With r2SCAN+rVV10, we obtain for amorphous Sb29S38Se33 (remark: this method failed its lab check; its conductivities tend to be low) an Allen-Feldman thermal conductivity at 600 K of 0.145 W/(m K).